Computed values

Task: estimate the hybrid DFT (HSE06) result for Sc incorporated on the Hf sublattice in ordered Hf0.5Zr0.5O2 in Pc (polar orthorhombic phase, Hf and Zr in alternate (001) planes, charge 0, spin 1/2, about C1 symmetry, nucleus: O with 1 Sc at 2.16 Å, 1 Hf at 2.25 Å and 1 Zr at 2.27 Å, with the most spin) (remark: a lower, rearranged state exists).
Answer: smallest-magnitude principal value of the ¹⁷O hyperfine tensor 75.1 MHz, intermediate-magnitude principal value of the ¹⁷O hyperfine tensor 76.2 MHz, ¹⁷O principal hyperfine coupling constant (largest in magnitude) -292 MHz and core correction A1c to the ¹⁷O Fermi-contact hyperfine coupling 105 MHz

Task: estimate the hybrid DFT (HSE06) result for a pair made of Al incorporated on the Si sublattice and Ti incorporated on the Hf sublattice in hafnon (hafnium orthosilicate) (charge 0, spin 1/2, about Cs symmetry, nucleus: O with 1 Si at 1.63 Å and 2 Hf at 2.11 to 2.29 Å, 2.85 Å from the atom with the most spin, mean of 2 alike).
Answer: smallest-magnitude principal value of the ¹⁷O hyperfine tensor 0.38 MHz, intermediate-magnitude principal value of the ¹⁷O hyperfine tensor 0.47 MHz, ¹⁷O principal hyperfine coupling constant (largest in magnitude) -10.5 MHz and core correction A1c to the ¹⁷O Fermi-contact hyperfine coupling 2.77 MHz

Q: What does hybrid DFT (HSE06) give for a pair made of C incorporated on the O sublattice and Mg incorporated on the Hf sublattice in monoclinic hafnium dioxide in P21/c (charge +1, spin 1/2, on the O site with 3 Hf at a mean 2.08 Å, about C1 symmetry, nucleus: O with 1 C at 1.41 Å, 2 Hf at 2.22 to 2.42 Å and 1 Mg at 2.34 Å, 1.41 Å from the atom with the most spin)?
A: The smallest-magnitude principal value of the ¹⁷O hyperfine tensor is 0.03 MHz, the intermediate-magnitude principal value of the ¹⁷O hyperfine tensor is -1.05 MHz, the ¹⁷O principal hyperfine coupling constant (largest in magnitude) is -63.7 MHz and the core correction A1c to the ¹⁷O Fermi-contact hyperfine coupling is 16.3 MHz.

Q: What does hybrid DFT (HSE06) give for a pair made of C incorporated on the Al sublattice and Mg incorporated on the Al sublattice in alpha-aluminium oxide (charge -1, spin 1/2, about C1 symmetry, nucleus: O with 1 C at 1.40 Å and 3 Al at 1.93 to 2.23 Å, 1.4 Å from the atom with the most spin)?
A: The smallest-magnitude principal value of the ¹⁷O hyperfine tensor is -22.8 MHz, the intermediate-magnitude principal value of the ¹⁷O hyperfine tensor is -25.6 MHz, the ¹⁷O principal hyperfine coupling constant (largest in magnitude) is -60.6 MHz and the core correction A1c to the ¹⁷O Fermi-contact hyperfine coupling is 6.46 MHz.

Task: estimate the hybrid DFT (HSE06) result for Tc incorporated on the Ti sublattice in rutile titania in P42/mnm (charge 0, spin 3/2, about D2h symmetry, nucleus: O with 2 Ti at 1.95 Å and 1 Tc at 2.00 Å, 2.0 Å from the atom with the most spin, mean of 2 alike).
Answer: smallest-magnitude principal value of the ¹⁷O hyperfine tensor -0.41 MHz, intermediate-magnitude principal value of the ¹⁷O hyperfine tensor 1.20 MHz, ¹⁷O principal hyperfine coupling constant (largest in magnitude) 5.02 MHz and core correction A1c to the ¹⁷O Fermi-contact hyperfine coupling 1.53 MHz

Q: What does hybrid DFT (HSE06) give for Tc incorporated on the Ge sublattice in rutile germanium oxide (charge -1, spin 1, about D2h symmetry, nucleus: O with 2 Ge at 1.84 Å and 1 Tc at 2.00 Å, 2.0 Å from the atom with the most spin, mean of 2 alike)?
A: The smallest-magnitude principal value of the ¹⁷O hyperfine tensor is -1.26 MHz, the intermediate-magnitude principal value of the ¹⁷O hyperfine tensor is 6.41 MHz, the ¹⁷O principal hyperfine coupling constant (largest in magnitude) is 7.72 MHz and the core correction A1c to the ¹⁷O Fermi-contact hyperfine coupling is 2.07 MHz.

Q: What does hybrid DFT (HSE06) give for Hg incorporated on the Si sublattice in low quartz (silicon dioxide) (charge +1, spin 3/2, about C1 symmetry, nucleus: O with 1 Si at 1.69 Å and 1 Hg at 1.98 Å, 2.99 Å from the atom with the most spin) (remark: a lower, rearranged state exists; the ground state is unsure)?
A: The smallest-magnitude principal value of the ¹⁷O hyperfine tensor is 21.0 MHz, the intermediate-magnitude principal value of the ¹⁷O hyperfine tensor is 23.1 MHz, the ¹⁷O principal hyperfine coupling constant (largest in magnitude) is -91.1 MHz and the core correction A1c to the ¹⁷O Fermi-contact hyperfine coupling is 32.5 MHz.

Q: What does hybrid DFT (HSE06) give for Rh incorporated on the Zn sublattice in ZnO (zinc(II) oxide) (charge +2, spin 1/2, about Cs symmetry, nucleus: O with 1 Rh at 1.93 Å and 3 Zn at 2.00 to 2.09 Å, 1.93 Å from the atom with the most spin, mean of 2 alike)?
A: The smallest-magnitude principal value of the ¹⁷O hyperfine tensor is -10.2 MHz, the intermediate-magnitude principal value of the ¹⁷O hyperfine tensor is -13.7 MHz, the ¹⁷O principal hyperfine coupling constant (largest in magnitude) is -81.3 MHz and the core correction A1c to the ¹⁷O Fermi-contact hyperfine coupling is 18.0 MHz.

Q: What does hybrid DFT (HSE06) give for Mg on Zr's site next to Ti on Zr's site in monoclinic ZrO2 in P21/c (charge -1, spin 1/2, about C1 symmetry, nucleus: O with 2 Zr at 2.01 to 2.04 Å and 1 Mg at 2.10 Å, 2.71 Å from the atom with the most spin) (remark: this charge is never the stable one)?
A: The smallest-magnitude principal value of the ¹⁷O hyperfine tensor is -0.01 MHz, the intermediate-magnitude principal value of the ¹⁷O hyperfine tensor is -0.18 MHz, the ¹⁷O principal hyperfine coupling constant (largest in magnitude) is -20.3 MHz and the core correction A1c to the ¹⁷O Fermi-contact hyperfine coupling is 5.51 MHz.

Q: What does hybrid DFT (HSE06) give for a pair made of B incorporated on the Mg sublattice and a Mg vacancy in MgO (magnesia) (charge 0, spin 1/2, about Cs symmetry, nucleus: O with 6 Mg at 2.08 to 2.14 Å, 2.93 Å from the atom with the most spin, mean of 2 alike) (remark: HSE06, which gave the structure, may spread the hole too far)?
A: The smallest-magnitude principal value of the ¹⁷O hyperfine tensor is 2.96 MHz, the intermediate-magnitude principal value of the ¹⁷O hyperfine tensor is 2.99 MHz, the ¹⁷O principal hyperfine coupling constant (largest in magnitude) is -12.1 MHz and the core correction A1c to the ¹⁷O Fermi-contact hyperfine coupling is 4.01 MHz.

Q: What does hybrid DFT (HSE06) give for a pair made of F incorporated on the O sublattice and an Y vacancy in bixbyite yttrium(III) oxide (charge -1, spin 1/2, on the Y site with 6 O at a mean 2.28 Å, about C1 symmetry, nucleus: O with 3 Y at 2.15 to 2.21 Å, 3.19 Å from the atom with the most spin) (remark: this charge is never the stable one)?
A: The smallest-magnitude principal value of the ¹⁷O hyperfine tensor is 0.62 MHz, the intermediate-magnitude principal value of the ¹⁷O hyperfine tensor is 0.84 MHz, the ¹⁷O principal hyperfine coupling constant (largest in magnitude) is -11.1 MHz and the core correction A1c to the ¹⁷O Fermi-contact hyperfine coupling is 3.30 MHz.

Q: What does hybrid DFT (HSE06) give for Cu incorporated on the La sublattice in hexagonal lanthanum(III) oxide in P-3m1 (charge +1, spin 1/2, about C1 symmetry, nucleus: O with 5 La at 2.68 to 2.81 Å and 2 O at 2.92 to 2.98 Å, with the most spin) (remark: a lower, rearranged state exists)?
A: The smallest-magnitude principal value of the ¹⁷O hyperfine tensor is 87.2 MHz, the intermediate-magnitude principal value of the ¹⁷O hyperfine tensor is 87.9 MHz, the ¹⁷O principal hyperfine coupling constant (largest in magnitude) is -295 MHz and the core correction A1c to the ¹⁷O Fermi-contact hyperfine coupling is 110 MHz.

Q: What does hybrid DFT (HSE06) give for a pair made of Mg incorporated on the Ti sublattice and an O vacancy in antiferrodistortive strontium titanium oxide (charge +1, spin 1/2, on the O site with 4 Sr and 2 Ti at a mean 2.49 Å, about C1 symmetry, nucleus: O with 2 Ti at 1.87 to 2.07 Å and 3 Sr at 2.60 to 3.04 Å, 2.69 Å from the atom with the most spin) (remark: this charge is never the stable one; some of the distortion may be the host's own)?
A: The smallest-magnitude principal value of the ¹⁷O hyperfine tensor is 1.20 MHz, the intermediate-magnitude principal value of the ¹⁷O hyperfine tensor is 2.01 MHz, the ¹⁷O principal hyperfine coupling constant (largest in magnitude) is -6.57 MHz and the core correction A1c to the ¹⁷O Fermi-contact hyperfine coupling is 2.09 MHz.

Q: What does hybrid DFT (HSE06) give for a pair made of Mg incorporated on the Ga sublattice and Mg incorporated on the Ga sublattice in beta-gallia (charge +1, spin 3/2, on the Ga site with 6 O at a mean 2.00 Å and the Ga site with 6 O at a mean 2.00 Å, about C1 symmetry, nucleus: O with 2 Ga at 1.91 to 2.10 Å and 1 Mg at 2.14 Å, 3.15 Å from the atom with the most spin)?
A: The smallest-magnitude principal value of the ¹⁷O hyperfine tensor is 25.4 MHz, the intermediate-magnitude principal value of the ¹⁷O hyperfine tensor is 26.0 MHz, the ¹⁷O principal hyperfine coupling constant (largest in magnitude) is -104 MHz and the core correction A1c to the ¹⁷O Fermi-contact hyperfine coupling is 36.8 MHz.